[PET-OMAD-S (machine-learned potential)] HfSnSe2Te2 in P3m1 (remark: doubtful: it includes the strain energy of another functional's geometry): E_form = -0.6 eV/atom
[revTPSS] LaAuCo2 in R3m (remark: doubtful: it includes the strain energy of another functional's geometry): E_form = -0.1 eV/atom